{"formula": "monoclinic MoCrSrO6", "sg": "Cm", "xc": "DFT-PBEsol", "computed E_gap [eV]": 0.00}
{"formula": "LaY2Al3O9", "sg": "Cm", "xc": "DFT-PBEsol", "remark": "doubtful", "harmonic average of the effective mass of holes over crystal directions [m_e]": 4.342}
{"formula": "tetragonal TaCs2OBr5", "sg": "I4mm", "case": "at 4.5 GPa", "xc": "SG4", "computed smallest direct gap [eV]": 1.566}
{"formula": "monoclinic Ni8Pd4Co", "sg": "C2/m", "xc": "MACE-MPA-0 (machine-learned potential)", "isotropic shear modulus μ (Hill approximation) [GPa]": 78.50, "Hill-averaged Young's modulus [GPa]": 206.8, "isotropic Poisson ratio (VRH)": 0.318, "aggregate compressional wave velocity VP [km/s]": 5.472, "polycrystalline shear wave velocity [km/s]": 2.829, "θD from elastic constants [K]": 407.1}
{"formula": "hexagonal RuMoSi", "sg": "P-6m2", "xc": "MACE-MPA-0 (machine-learned potential)", "isotropic shear modulus μ (Hill approximation) [GPa]": 74.28, "Hill-averaged Young's modulus [GPa]": 207.2, "elastic constant C11 [GPa]": 489.4, "elastic constant C12 [GPa]": 349.7, "elastic constant C13 [GPa]": 202.1, "elastic constant C33 [GPa]": 482.6}
{"formula": "monoclinic CsCN5O2", "sg": "Cc", "xc": "HSE03", "computed smallest direct gap [eV]": 4.194}
{"formula": "monoclinic C3H9ClSi", "sg": "P2_1/m", "xc": "CAM-B3LYP", "computed smallest direct gap [eV]": 10.22}
{"formula": "hexagonal MnHfC", "sg": "P-62m", "case": "-0.8% biaxial strain in the (0001) plane", "xc": "PET-OMat-S (machine-learned potential)", "cell volume per atom [Å³ per atom]": 11.1}